Calculated properties

Within RPBE//rev-vdW-DF2, the formation of surface-bound ethylcyclopentadienyl and SiI₃ from adsorbed cyclo[C(CH₂CH₃)(SiI₃)CHCHCHCH] on the Si termination of CoSi₂(111) (remark: the reactant is unbound in this method, so this means little) is found to have an activation barrier relative to the adsorbed reactant of 1.37 eV. wurtzite Al₀.₇₅Sc₀.₂₅N(0001) sandwiched between short-circuited Zr-terminated ZrB₂(0001) electrodes (8-cation-plane alloy film, zigzag-chain minority-cation order, AlB₂-type ZrB₂ strained to match, abrupt contacts, single-domain state) was studied in r²SCAN+rVV10 (remark: not checked against measurements; carriers spilled into the film in r2SCAN+rVV10, so barriers and fields reflect a pinned band edge, not the interface), where its out-of-plane zero-field polarization of the structure at the film center, relative to the layered hexagonal phase equals 124.6 μC/cm² and its D (mid-film) equals 130.0 μC/cm². Within rev-vdW-DF2//r²SCAN+rVV10, (1,3-cyclohexadiene)(p-cymene)ruthenium adsorbed on OH-terminated amorphous HfO₂ (6.7 OH nm⁻²) (in-plane cell area 1.19 nm²) (remark: not checked against measurements; one patch of a glass that a learned potential made) is found to have an E_ads of the molecule (negative = bound) of -1.16 eV. The reaction C4H9S* → C4H8 + SH* at a full inhibitor layer of butanethiol (bound by BuSH → C4H9S* + ½ H2; 5.9 per nm²) on bare Mo(110) (1.54 nm² cell) was studied in transition-state theory on rev-vdW-DF2//r²SCAN+rVV10 (remark: r2SCAN+rVV10 missed its lab check on layers' densities and losses; a higher saddle may lie on the way; the loss may only thin the layer; with estimated vibrations), where its log10 of the site-normalised net rate (s⁻¹) at 150 °C, parallel reactions not considered equals -8.1, its log10 of the site-normalised net rate (s⁻¹) at 250 °C, parallel reactions not considered equals -4.0, its log10 of the site-normalised net rate (s⁻¹) at 350 °C, parallel reactions not considered equals -1.3 and its log10 of the site-normalised net rate (s⁻¹) at 450 °C, parallel reactions not considered equals 0.8.